Calculations on Na2IF (P4/mmm) with PET-OMAD-S (machine-learned potential) (remark: doubtful: the cell and its end members may not have kept one structure) yield a mixing energy relative to NaI and NaF in the Fm-3m structure of 313.0 meV per atom. With PBE+SOC, we obtain for TaW2Nb (F-43m) a ΔH_f of -0.05 eV atom⁻¹.